Computed values

* Co6Sn2B [Fm-3m, #225], (111) surface: DFT (r2SCAN) work function φ 4.39 eV
* Mg2Co3Si [R-3m, #166], (10-11) surface: DFT (r2SCAN) work function φ 3.37 eV
* Ho2RuIr3 [P63/mmc, #194], (10-10) surface: DFT (r2SCAN) work function φ 3.35 eV
* Ag3BiTe4 [C2/m, #12], (111) surface: r2SCAN+rVV10 work function φ 4.59 eV
* CrB-type LaGa [Cmcm, #63], (010) surface: DFT (r2SCAN) work function φ 2.50 eV
* Cr3B4 [Immm, #71], (114) surface: DFT (r2SCAN) work function φ 4.60 eV; vs measured: Cr3B4 (Immm): work function 3.1 eV (thermionic emission)
* YNiP [P63/mmc, #194], (0001) surface, spin polarisation off: DFT (r2SCAN) work function φ 2.63 eV
* La3RuGe3 [C2/m, #12], (20-1) surface: DFT (r2SCAN) work function φ 2.25 eV
* LaSm3 [P63/mmc, #194], (30-31) surface: DFT (r2SCAN) work function φ 2.98 eV
* La5Ge4 [Pnma, #62], (100) surface: r2SCAN+rVV10 work function φ 2.60 eV
* Pd6Ag5Sb [Pmmm, #47], (113) surface: DFT (r2SCAN) work function φ 4.71 eV
* Ca3Ru2O7 [Cmc21, #36], (100) surface: DFT (r2SCAN) work function φ 2.58 eV
* Ti5GeSi2 [I4/mcm, #140], (001) surface: DFT (r2SCAN) work function φ 4.39 eV
* V2AlN [P63/mmc, #194], (10-12) surface: r2SCAN+rVV10 work function φ 3.92 eV
* ThSi2 [I41/amd, #141], (112) surface: DFT (r2SCAN) work function φ 3.82 eV
* Zr3Ru4In [R-3m, #166], (11-20) surface: DFT (r2SCAN) work function φ 4.24 eV